We ran r²SCAN + spin-orbit coupling on lead bismuth fluoride (PbBiF$_{5}$) in No. 1 and found that its valence spin splitting is 19 meV and its conduction spin splitting is 470 meV.